DFT results

* Ag8TeSe2 in Cm, No. 8: r2SCAN meta-GGA N(EF) 0.080 per eV per atom
* CuAuSb2 in Amm2: r2SCAN meta-GGA N(EF) 0.29 per eV per atom